DFT results

* B2AsSb in P-4m2, No. 115, (001)-plane biaxial strain: +2%, cell clamped out of plane: MACE-MPA-0+D3(BJ) (machine-learned potential) lowest optical-branch frequency at the BZ center (negative for an imaginary mode) 126.3 cm-1
* ZnWO3 in R-3c: MACE-MPA-0 (machine-learned potential) (remark: doubtful: it relaxed to a cell whose proportions differ from the given one's by over 8%) lowest optical-branch frequency at the BZ center (negative for an imaginary mode) -72.64 cm-1